Calculated properties

compound & symmetry & case & method & remark & result \\
\hline
PdBi2 & I4/mmm & r2SCAN structure & r²SCAN + spin-orbit coupling & without dispersion, so weakly bound layers or chains may lie too far apart; the lattice has imaginary phonons at 295 K in one or more functionals & Sharvin conductance per unit area through the (001) plane 0.388 ×10¹⁵ S/m²; Sharvin conductance per unit area through the (100) plane 0.479 ×10¹⁵ S/m²; Sharvin conductance per unit area through the (110) plane 0.517 ×10¹⁵ S/m²; Sharvin conductance per unit area through the (101) plane 0.483 ×10¹⁵ S/m²; Sharvin conductance per unit area through the (111) plane 0.517 ×10¹⁵ S/m² \\
CaGaN & P4/nmm & r2SCAN structure & hybrid DFT (HSE06) & - & Sharvin conductance per unit area through the (001) plane 0.114 ×10¹⁵ S/m²; Sharvin conductance per unit area through the (100) plane 0.356 ×10¹⁵ S/m²; Sharvin conductance per unit area through the (110) plane 0.367 ×10¹⁵ S/m²; Sharvin conductance per unit area through the (101) plane 0.324 ×10¹⁵ S/m²; Sharvin conductance per unit area through the (111) plane 0.350 ×10¹⁵ S/m² \\
L12 Pt$_{3}$Zr & - & relaxed using the r2SCAN functional & DFT (PBEsol) & - & Sharvin conductance per unit area through the (001) plane 0.112 ×10¹⁵ S/m²; Sharvin conductance per unit area through the (110) plane 0.123 ×10¹⁵ S/m²; Sharvin conductance per unit area through the (111) plane 0.127 ×10¹⁵ S/m² \\
Ir$_{3}$Y$_{2}$Si$_{5}$ & Ibam, No. 72 & DFT-r2SCAN optimised structure, c$_{0}$ < a$_{0}$ < b$_{0}$ & DFT (PBEsol) & - & Sharvin conductance per unit area through the (111) plane 0.279 ×10¹⁵ S/m² \\
Sn$_{2}$IrCa & Cmcm, No. 63 & DFT-r2SCAN optimised structure, a$_{0}$ < c$_{0}$ < b$_{0}$ & r²SCAN + spin-orbit coupling & - & Sharvin conductance per unit area through the (111) plane 0.402 ×10¹⁵ S/m² \\
Sr3Al2Si2 & Immm & r2SCAN structure, axes a < b < c & r²SCAN + spin-orbit coupling & - & Sharvin conductance per unit area through the (001) plane 0.0467 ×10¹⁵ S/m²; Sharvin conductance per unit area through the (100) plane 0.239 ×10¹⁵ S/m²; Sharvin conductance per unit area through the (010) plane 0.176 ×10¹⁵ S/m²; Sharvin conductance per unit area through the (110) plane 0.228 ×10¹⁵ S/m²; Sharvin conductance per unit area through the (101) plane 0.234 ×10¹⁵ S/m²; Sharvin conductance per unit area through the (011) plane 0.172 ×10¹⁵ S/m² \\
AuLaSb$_{2}$ & P4/nmm, No. 129 & relaxed using the r2SCAN functional & r²SCAN + spin-orbit coupling & without dispersion, so weakly bound layers or chains may lie too far apart & Sharvin conductance per unit area through the (001) plane 0.0787 ×10¹⁵ S/m²; Sharvin conductance per unit area through the (100) plane 0.379 ×10¹⁵ S/m²; Sharvin conductance per unit area through the (110) plane 0.320 ×10¹⁵ S/m²; Sharvin conductance per unit area through the (101) plane 0.351 ×10¹⁵ S/m²; Sharvin conductance per unit area through the (111) plane 0.308 ×10¹⁵ S/m² \\
CaPd2Al3 & P6/mmm & r2SCAN structure & DFT (r2SCAN) & - & Sharvin conductance per unit area through the (0001) plane 0.485 ×10¹⁵ S/m²; Sharvin conductance per unit area through the (10$\bar{1}$0) plane 0.360 ×10¹⁵ S/m²; Sharvin conductance per unit area through the (11$\bar{2}$0) plane 0.353 ×10¹⁵ S/m²; Sharvin conductance per unit area through the (10$\bar{1}$1) plane 0.491 ×10¹⁵ S/m² \\
RuLuB$_{4}$ & Pbam, No. 55 & DFT-r2SCAN optimised structure, c$_{0}$ < a$_{0}$ < b$_{0}$ & r²SCAN + spin-orbit coupling & - & Sharvin conductance per unit area through the (001) plane 0.223 ×10¹⁵ S/m²; Sharvin conductance per unit area through the (100) plane 0.265 ×10¹⁵ S/m²; Sharvin conductance per unit area through the (010) plane 0.248 ×10¹⁵ S/m²; Sharvin conductance per unit area through the (110) plane 0.266 ×10¹⁵ S/m²; Sharvin conductance per unit area through the (101) plane 0.246 ×10¹⁵ S/m²; Sharvin conductance per unit area through the (011) plane 0.231 ×10¹⁵ S/m² \\
B19 PtMo & - & - & DFT (PBEsol) & not checked against measurements & Sharvin conductance per unit area through the (111) plane 0.894 ×10¹⁵ S/m²; direction-averaged specific Sharvin conductance 0.814 ×10¹⁵ S/m² \\
Al$_{3}$La$_{2}$Ge$_{4}$ & Cmce, No. 64 & DFT-r2SCAN optimised structure, a$_{0}$ < c$_{0}$ < b$_{0}$ & DFT (r2SCAN) & - & Sharvin conductance per unit area through the (111) plane 0.315 ×10¹⁵ S/m² \\
scandium digermanide & Cmcm, No. 63 & DFT-r2SCAN optimised structure, c$_{0}$ < a$_{0}$ < b$_{0}$ & DFT (PBEsol) & - & Sharvin conductance per unit area through the (111) plane 0.634 ×10¹⁵ S/m² \\
AlPtY & Pnma, No. 62 & crystal structure from r2SCAN, cell edges b, a, c in order of increasing length & LAK & - & Sharvin conductance per unit area through the (001) plane 0.315 ×10¹⁵ S/m²; Sharvin conductance per unit area through the (100) plane 0.391 ×10¹⁵ S/m²; Sharvin conductance per unit area through the (010) plane 0.414 ×10¹⁵ S/m²; Sharvin conductance per unit area through the (110) plane 0.427 ×10¹⁵ S/m²; Sharvin conductance per unit area through the (101) plane 0.390 ×10¹⁵ S/m²; Sharvin conductance per unit area through the (011) plane 0.399 ×10¹⁵ S/m² \\
RuSb & Pnma & - & RPBE & not checked against measurements & Sharvin conductance per unit area through the (001) plane 0.554 ×10¹⁵ S/m²; Sharvin conductance per unit area through the (100) plane 0.528 ×10¹⁵ S/m²; Sharvin conductance per unit area through the (010) plane 0.697 ×10¹⁵ S/m²; Sharvin conductance per unit area through the (110) plane 0.680 ×10¹⁵ S/m²; Sharvin conductance per unit area through the (101) plane 0.511 ×10¹⁵ S/m²; Sharvin conductance per unit area through the (011) plane 0.701 ×10¹⁵ S/m² \\
LuPtAl & Pnma & r2SCAN structure, axes b < a < c & r²SCAN + spin-orbit coupling & - & Sharvin conductance per unit area through the (001) plane 0.249 ×10¹⁵ S/m²; Sharvin conductance per unit area through the (100) plane 0.382 ×10¹⁵ S/m²; Sharvin conductance per unit area through the (010) plane 0.419 ×10¹⁵ S/m²; Sharvin conductance per unit area through the (110) plane 0.417 ×10¹⁵ S/m²; Sharvin conductance per unit area through the (101) plane 0.356 ×10¹⁵ S/m²; Sharvin conductance per unit area through the (011) plane 0.386 ×10¹⁵ S/m² \\
Li$_{7}$Ge$_{2}$ & Cmmm, No. 65 & DFT-r2SCAN optimised structure, c$_{0}$ < a$_{0}$ < b$_{0}$ & DFT (r2SCAN) & - & Sharvin conductance per unit area through the (001) plane 0.221 ×10¹⁵ S/m²; Sharvin conductance per unit area through the (100) plane 0.129 ×10¹⁵ S/m²; Sharvin conductance per unit area through the (010) plane 0.0643 ×10¹⁵ S/m²; Sharvin conductance per unit area through the (110) plane 0.112 ×10¹⁵ S/m²; Sharvin conductance per unit area through the (101) plane 0.211 ×10¹⁵ S/m²; Sharvin conductance per unit area through the (011) plane 0.214 ×10¹⁵ S/m² \\